Calculated properties

| compound | space group | functional | nearest neighbours (Ni–O) [Å] |
|---|---|---|---|
| Ni3O4 | C2/m | r²SCAN+U | 1.87 |